Computed values

ordered Hf$_{0.5}$Zr$_{0.5}$O$_2$ in Pc, $\mathrm{V_{Zr}}$-$\mathrm{Ta_{Hf}}$ associate, polar orthorhombic phase, Hf and Zr in alternate (001) planes, charge -1, atom: Ta with 7 O at 1.90 to 2.29 Å, part of the defect | r²SCAN ΔSCF (remark: such values missed their lab check, which had only other elements; the frozen core may make Ta's shifts 10 to 20% too large) | Ta 4f BE shift referenced to the tantalum-on-hafnium defect with charge +1 -0.66 eV | initial-state Ta 4f binding-energy shift with respect to the Ta_Hf defect with charge +1 -0.68 eV | Ta 4f XPS shift due to final-state effects (referenced to tantalum substituting for hafnium in the +1 charge state) 0.02 eV